Calculated properties

r2SCAN on HSE06 geometries run on 3C-silicon carbide [F-43m], copper-on-silicon substitution, 3C polytype, charge +1, spin 1, about C3v symmetry, nucleus: C with 4 Si at 1.88 to 1.89 Å, 4.76 Å from the atom with the most spin, mean of 6 alike finished: net spin on the atom (in its Voronoi cell) = 0.040 electrons
r2SCAN on HSE06 geometries run on monoclinic HfO2 [P21/c], S on O's site next to Y on Hf's site, charge 0, spin 1/2, on the O site with 3 Hf at a mean 2.08 Å, about C1 symmetry, nucleus: Hf with 6 O at 2.07 to 2.19 Å and 1 S at 2.46 Å, 2.46 Å from the atom with the most spin (remark: this charge is never the stable one) finished: net spin on the atom (in its Voronoi cell) = -0.002 electrons